Task: estimate the transition-state theory on HSE06-D3(BJ)//r²SCAN+rVV10 result for the reaction O-H* + O-B(OiPr)2* → (O)2B(OiPr)* + iPrOH (later ligand exchange; following O-H* + B(OiPr)3 → O-B(OiPr)2* + iPrOH; the grafted B is bonded to one O of the surface) on a-SiO2 surface with an areal OH density of 4.1 × 10¹⁴ cm⁻² (periodic cell with a 1.45 nm² cross section) (remark: r2SCAN+rVV10 missed its lab check on barriers; one patch of a glass that a learned potential made; the products lie above the transition state).
Answer: log10 of the barrier-crossing rate constant (k in s⁻¹) at 100 °C 0.7, log10 of the barrier-crossing rate constant (k in s⁻¹) at 200 °C 3.1, log10 of the barrier-crossing rate constant (k in s⁻¹) at 300 °C 4.7 and log10 of the barrier-crossing rate constant (k in s⁻¹) at 400 °C 5.8